First-principles data

Within detailed balance with unit sticking on optB88-vdW//rev-vdW-DF2, cyclo[C(CH3)CH2CH2CH2CH] adsorbed on Si-terminated HfSi(210) (axes b < c < a) (remark: the same calculation in rev-vdW-DF2 missed its lab check on binding energies) is found to have a log10 of the desorption rate constant in s⁻¹ at 200 °C of 6.9, a log10 of the desorption rate constant in s⁻¹ at 300 °C of 8.6 and a log10 of the desorption rate constant in s⁻¹ at 400 °C of 9.8.

fluorine substituting for oxygen in amorphous indium gallium zinc oxide (In:Ga:Zn = 2:3:1) (O site, d(O–Ga) = 1.86, 2.06 Å and d(O–In) = 2.20, 2.23 Å in the defect-free cell, EF = E_CBM, chemical potentials from ½F2 and ½O2) was studied in r2SCAN meta-GGA (remark: a learned potential made the glass; not checked against measurements; one site in one model), where its formation energy of the defect in the +1 charge state equals -0.29 eV.

Within ωB97M-V//r²SCAN+rVV10, the reaction O-H* + Zr(NMe2)4 → O-Zr(NMe2)3* + HNMe2 (first ligand exchange) on hydroxylated β-Ga2O3(010), with 5.8 terminal OH and 5.8 bridging OH per nm² (1.37 nm² cell) (remark: not checked against measurements; a surface atom is also pulled from its site; other bonds change too) is found to have an E_rxn (separated products vs. separated reactants) of -1.82 eV and a product desorption energy of 1.00 eV.

Within r2SCAN meta-GGA, a self-supporting film (orientation (110), thickness 1.75 nm) of hafnium nitride (HfN) (space group Fm-3m) (11-layer slab at 300 K, current in the [1-10] direction, from site projections within atomic spheres) (remark: magnetic here, unlike the bulk, perhaps spuriously) is found to have a fraction of the ballistic conductance carried by layer 1 from the top (Hf/N) of 11.8 %, a fraction of the ballistic conductance carried by layer 2 from the top (Hf/N) of 6.2 %, a fraction of the ballistic conductance carried by layer 3 from the top (Hf/N) of 8.6 %, a fraction of the ballistic conductance carried by layer 4 from the top (Hf/N) of 9.6 %, a fraction of the ballistic conductance carried by layer 5 from the top (Hf/N) of 9.4 % and a fraction of the ballistic conductance carried by layer 6 from the top (Hf/N) of 8.5 %.

the gas-phase protolysis SiCl3CH3 + HCl → SiCl4 + CH4 was studied in CCSD(T)//ωB97X-D3(BJ) (remark: the same calculation in ωB97M-V missed its lab check on activation energies), where its enthalpy barrier at 298 K with respect to the free reactants on the singlet potential energy surface equals 224.1 kJ mol⁻¹.

One HCl molecule in OSG (SiCOH) with one methyl group per three Si atoms (modeled as Si30C10O55H30) (at the bottleneck of one simulation cell, centered 1.07 Å from the nearest atom of the unperturbed glass, shortest guest–host contact H···O 1.76 Å) was studied in rev-vdW-DF2 on r²SCAN+rVV10 geometries (remark: not checked against measurements; the glass is a bond-switching model; one of the path's saddles is unconfirmed, so the barrier may be too low; the top is approximate, as no saddle converged), where its gas permeation barrier, taken as the maximum insertion energy along the easiest path through the glass with respect to the free gas equals 0.22 eV and its overall diffusion barrier along the optimal minimum-energy path (MEP) through the glass, referenced to the lowest-energy site equals 0.64 eV.

Within HSE06 on r²SCAN geometries, an O atom (bonded to 2 Ga and 1 Zn at 1.86 to 1.95 Å) (the higher in coupling of 2 such) in amorphous gallium zinc oxide with an atomic Ga:Zn ratio of 2:1 (defect-free, melt-quenched sample 5) (remark: such values missed their lab check; a learned potential made the glass) is found to have a ¹⁷O QCC (C_Q) of 5.99 MHz.

Within DD-r²SCAN, the complex formed by a Zn-for-Al substitution and a Ge-for-Al substitution in alpha-alumina (most stable configuration of each charge state) (remark: the pair may not be bound; its two charges lie on unlike sites or axes; not checked against measurements) is found to have a (0/-2) defect level above the top of the valence band of 7.60 eV, a pressure coefficient of the (0/-2) charge transition level with respect to the valence band edge of 38 meV/GPa and a pressure coefficient of the (0/-2) transition level relative to the conduction band, as depth below the CBM of 12 meV/GPa.

Sr,Nb-codoped polar orthorhombic Hf0.5Zr0.5O2 (Pca2₁) with 6.25% Sr and 12.5% Nb on the cation sites (fully relaxed Hf13Zr13Nb4Sr2O64 supercell, one special quasi-random structure) was studied in HSE06 hybrid DFT, where its direction-averaged clamped-strain static permittivity equals 28.6, its static dielectric constant along the long a axis at fixed strain equals 22.0, its static dielectric tensor component ε22 at constant strain equals 32.9 and its static dielectric tensor component ε33 at fixed strain, with 3 along the polar axis c equals 31.1.

A C atom (in a molecule with no bond to the surface; bonded to H and 2 N; C-N 1.32 to 1.34 Å) of intact adsorbed 1,2,4-triazole on (101) surface of α-cristobalite SiO2 bearing 2.4 trimethylsiloxy and 2.4 OH groups per square nanometer (areal coverage of 0.61 per square nanometer) was studied in PBEsol ΔSCF on r²SCAN+rVV10 geometries (remark: its lab check passed, but had no case like this; one of several forms of this termination), where its C 1s binding energy (referenced to the vacuum level of the adsorbate-free surface, calibrated to one measured line) equals 291.67 eV.

Co on Mg's site in MgO (space group Fm-3m) (net spin 0 μB at charge +1 and 1 μB at charge 0, in a metastable form at charge 0) was studied in HSE06 hybrid DFT (remark: the spin is unsure; a lower electronic state was found; such values missed their lab check), where its relaxation energy in charge state +1, from the equilibrium geometry of charge state 0 equals 1.51 eV, its Huang–Rhys factor in charge state +1, starting from the geometry of charge state 0 equals 21, its effective harmonic phonon energy of the q = +1 potential energy curve in the +1/0 configuration coordinate diagram equals 69 meV, its relaxation energy in charge state 0, from the equilibrium geometry of charge state +1 equals 1.65 eV, its Huang–Rhys factor in charge state 0, starting from the geometry of charge state +1 equals 22 and its effective harmonic phonon energy of the q = 0 potential energy curve in the +1/0 configuration coordinate diagram equals 70 meV.

A vacancy of W next to interstitial H in 2H-WSe2 (space group P63/mmc) (2H polytype, at the measured lattice, charge -2, Cs but nearly C2v symmetry, local vibrational mode: the 3rd highest of 3, a bend or wag of H across its bonds to W and W) was studied in r2SCAN meta-GGA, where its harmonic frequency shift on replacing the defect's hydrogen with deuterium equals -239.6 1/cm and its H/D wavenumber ratio in the harmonic approximation on deuteration of the defect equals 1.410.

Sb_4 adsorbed on 4H-SiC(0001) precovered with 1 ML of H (one atop each topmost Si) (unreacted on the surface) was studied in HSE06+D3(BJ)//r²SCAN+rVV10 (remark: the same calculation in r2SCAN+rVV10 missed its lab check), where its heaped or upright form energy, taken relative to the flat-lying form equals -1.73 eV.

Rh on Al's site in InAl3As4 (space group P-43m) (an ordered alloy) was studied in HSE06 hybrid DFT, where its upper limit of the stable charge-state range equals 1 e and its lowest stable defect charge state equals -2 e.

oxalic-acid-induced rupture of the Al-N linkage in the Al(OH)2(H2O)-NHAl(OH)2(H2O) cluster (a model of AlN) in aqueous solution (microsolvated by 3 extra waters, 1 mol/L etchant, metal binds the entering ligand first) was studied in ωB97M-V/SMD//B3LYP-D4 (remark: this method missed its lab check; the change with temperature is unreliable; the metal has fewer neighbors than in many solids, so may react far more easily than its film; the metal may hold too few waters; ωB97M-V's barriers on metals are below measured ones; forms with a further bridge, which can be much lower, were left out), where its Gibbs free energy of activation ΔG‡ at 80 °C for the greatest climb from the reactants or any previously reached minimum equals 72.2 kJ mol⁻¹ and its log10 k (Eyring, per bond, k in s⁻¹, 80 °C, 1 M etchant) equals 2.2.

Within rev-vdW-DF2, Al(CH3)I adsorbed on Al/Cu-terminated η2-CuAl(001) (axes b < c < a) is found to have a shortest Al–Cu bond length between adsorbate and surface of 2.48 angstrom, a shortest aluminum-aluminum bond from adsorbate to surface of 2.76 angstrom, a shortest I–Al bond length between adsorbate and surface of 2.74 angstrom, an aluminum–carbon bond length in the adsorbate of 1.97 angstrom, a carbon–hydrogen bond length in the adsorbate of 1.10 angstrom and an aluminum–iodine bond length in the adsorbate of 2.71 angstrom.

Within optB88-vdW//rev-vdW-DF2, the reaction 2 MoOCl4(g) + 3 SiH4(g) → Mo(s) + MoO2Cl2(g) + 3 SiCl2(g) + 6 H2(g) (remark: this method missed its lab check, putting depositions too far uphill) is found to have a ΔE_rxn (electronic) of 0.71 eV, a Gibbs free energy change at 200 °C for gaseous reactants and products each at 1 bar of -2.83 eV, a Gibbs free energy change at 300 °C for gaseous reactants and products each at 1 bar of -3.50 eV and a Gibbs free energy change at 400 °C for gaseous reactants and products each at 1 bar of -4.17 eV.

An O atom (bonded to 1 Ga and 3 Zn at 1.96 to 2.03 Å) in amorphous phase of In-Ga-Zn-O with 2:1:3 cation stoichiometry (defect-free, melt-quenched sample 6) was studied in r2SCAN meta-GGA (remark: such values missed their lab check; a learned potential made the glass), where its ¹⁷O QCC (C_Q) equals -3.16 MHz and its quadrupole asymmetry parameter η equals 0.71.

Within PBEsol ΔSCF on r²SCAN+rVV10 geometries, a C atom (in C8H25N4Zr; bonded to 3 H and N; one of 8 alike) of reacted Zr(NMe2)4 (turned into C8H25N4Zr (with H from the slab, on Ga and O)) on InGaZnO4 (amorphous, 6.9 surface OH per nm²) (areal coverage of 0.86 per square nanometer) (remark: not checked against measurements; one small patch, and a learned potential made the glass; the surface is metastable, as it has a lower form; other products may be lower) is found to have a core-electron binding-energy shift, C 1s, relative to C bonded to 3 H and N in Zr(NMe2)4 gas, averaged over 8 such sites of -0.61 eV.

the reaction HCOOH* → HCO* + OH* on Ir(211) precovered with 1.6 hfac per nm² (1.82 nm² cell, hfac: hexafluoroacetylacetonate) was studied in harmonic transition-state theory on r²SCAN+rVV10//rev-vdW-DF2 (remark: the same calculation in rev-vdW-DF2 missed its lab check on clean surfaces' barriers; the barrier may be too high, as the path starts above the reactants' lowest state; any barrier to entering the layer is left out), where its log10 of the unblocked reaction probability per gas-surface encounter at 300 °C (no blocking by the layer) equals 0.0.

Within transition-state theory on CCSD(T)//PBE0-D3(BJ) with Lindemann falloff, the gas-phase reaction Al(CH3)Br2 → AlBr + CH3Br (remark: the same calculation in ωB97M-V missed its lab check on main-group rates) is found to have a log₁₀ of the unimolecular rate constant k_uni (s⁻¹) at 300 °C in 100 Pa of N2 of -24.6.

A surface N atom (bonded to 5 Ti, and to In of the adsorbate; 0.1 Å below the adsorbate-free surface's top heavy atom) beside the adsorbed product of the step InMe3 → InMe2* + Me* on bare (100) face of TiN (areal coverage of 0.86 per square nanometer) was studied in r²SCAN on r²SCAN+rVV10 geometries (remark: the product may have lower forms), where its Bader atomic charge q(N) in the electronic ground state equals -1.75 e and its N Bader charge (core-hole state, incl. hole charge) equals -1.47 e.

lattice diffusion of Sc in Rh was studied in r2SCAN meta-GGA (remark: this method missed its lab check), where its relative energy of substitutional Sc, referenced to the most stable Sc state there equals 0.00 eV and its energy difference between the substitutional Sc–vacancy pair on Rh sites and the most stable state of Sc there equals 1.68 eV.

Within r²SCAN+rVV10, a bilayer of MoSSe (S-Mo-Se from the bottom) on MoSSe (Se-Mo-S from the bottom) sliding from AbA BcB to AbA CaC stacking (under a vertical pressure of 2 GPa, sites lettered from the bottom, anions in capitals) (remark: not checked against measurements) is found to have an in-plane lattice constant held at the single-layer value of 3.236 angstrom, a magnitude of the electrostatic potential drop across a lone MoSSe layer on this lattice of 0.741 V, a change in the electrostatic potential discontinuity, top-side minus bottom-side vacuum of 192.1 mV, a switchable 2D polarisation (half the magnitude of the change in vertical dipole per unit area) of 0.851 pC/m, a sliding barrier ΔE of 27.50 meV per unit cell and a sliding energy barrier per unit area of 3.034 meV/Å².